First-principles data

Calculations on In3Ga4P4As3 [R3m] with r2SCAN yield a hole eff. mass (directional harmonic avg.) of 0.197 m₀.
With optB88-vdW, we obtain for BiSnSbTe4 [R3m] a hole eff. mass (directional harmonic avg.) of 0.115 m₀.
With r²SCAN+D3(BJ)-ATM, we obtain for CsKCdO2 [C2/m, monoclinic] a hole eff. mass (directional harmonic avg.) of 2.567 m₀.
Calculations on GaAlB2As3P [Pm] with HLE17 yield a hole eff. mass (directional harmonic avg.) of 0.223 m₀.
Calculations on Li2AgAuZrS4 [I222, orthorhombic] with LDA yield a hole eff. mass (directional harmonic avg.) of 0.710 m₀.
With r2SCAN, we obtain for CaAl2SiGeO8 [P3, trigonal] (remark: doubtful) a hole eff. mass (directional harmonic avg.) of 5.733 m₀.
With PBEsol, we obtain for Ba3Zr2SnO9 [P-3m1, trigonal] (remark: doubtful) a hole eff. mass (directional harmonic avg.) of 1.175 m₀.
Calculations on Cs3ClI2 [P-3m1, trigonal] with PBEsol yield a hole eff. mass (directional harmonic avg.) of 1.570 m₀, a Voigt–Reuss–Hill shear modulus of 5.07 GPa, a Hill Young's modulus EH of 13.22 GPa, a C11 of 17.52 GPa and a C12 of 6.52 GPa.
With MS-PBEl, we obtain for ordered Sr0.75Ca0.25O [Cmmm, orthorhombic] a hole eff. mass (directional harmonic avg.) of 0.904 m₀.
Calculations on SrMgC2O6 [R-3, rhombohedral] with r²SCAN+D3(BJ) (remark: doubtful) yield a hole eff. mass (directional harmonic avg.) of 3.893 m₀.
Calculations on ZnIn2Se4 [P-42m] with TASK yield a hole eff. mass (directional harmonic avg.) of 0.428 m₀.
Calculations on ordered MgS0.25Se0.25Te0.5 [Amm2, orthorhombic] with HSE06 (remark: doubtful) yield a hole eff. mass (directional harmonic avg.) of 0.526 m₀.
With PBEsol, we obtain for CaHgO2 [P63/mmc] a hole eff. mass (directional harmonic avg.) of 1.187 m₀, a Voigt–Reuss–Hill shear modulus of 16.91 GPa, a Hill Young's modulus EH of 47.20 GPa, a C11 of 95.05 GPa, a C12 of 38.85 GPa and a C13 of 57.06 GPa.
Calculations on LiReO4 [I-4] with r2SCAN (remark: doubtful) yield a hole eff. mass (directional harmonic avg.) of 3.929 m₀.
With r2SCAN, we obtain for Li2MgI4 [Cmmm, orthorhombic] (remark: doubtful) a hole eff. mass (directional harmonic avg.) of 0.770 m₀.
Calculations on FrRb2TaO4 [I-42m] with HISS (remark: doubtful) yield a hole eff. mass (directional harmonic avg.) of 2.747 m₀.
Calculations on Li3AgSr4As4 [I-42m, tetragonal] with r2SCAN (remark: doubtful) yield a hole eff. mass (directional harmonic avg.) of 0.289 m₀.
Calculations on SbAsO4 [I41/a, tetragonal] with LDA yield a hole eff. mass (directional harmonic avg.) of 0.953 m₀.
Calculations on copper(III) oxide [Fdd2, orthorhombic] with mBJ yield a hole eff. mass (directional harmonic avg.) of 2.479 m₀.
Calculations on CaS2O6 [R3, rhombohedral] with rVV10 (remark: doubtful) yield a hole eff. mass (directional harmonic avg.) of 1.986 m₀.
With r²SCAN+rVV10, we obtain for Bi2STeSe [P2/m, monoclinic] a hole eff. mass (directional harmonic avg.) of 0.205 m₀.
With GLLB-SC, we obtain for Sr3S2Se [P-3m1, trigonal] a hole eff. mass (directional harmonic avg.) of 0.694 m₀.
With OFR2, we obtain for Lu2Sc2N2O3 [Cm] (remark: doubtful) a hole eff. mass (directional harmonic avg.) of 2.752 m₀.
With BLYP, we obtain for PdTl2Br6 [Fm-3m, cubic] (remark: doubtful) a hole eff. mass (directional harmonic avg.) of 1.505 m₀.